compound  symmetry  case  functional  remark  defect formation energy at the valence band maximum (q = +1) [eV]  defect formation energy at the valence band maximum (q = 0) [eV]  defect formation energy at the valence band maximum (q = -1) [eV]
BiScO4  Cmmm  magnesium on the scandium site, chemical potentials set by the host's decomposition products  r2SCAN with HSE06 band edges  further charges may be stable  1.94  1.55  2.04
ErMoO4Cl  C2/m  magnesium on the erbium site, at the chemical potential limit most favorable to the defect  r2SCAN with HSE06 band edges  -  1.85  2.15  3.23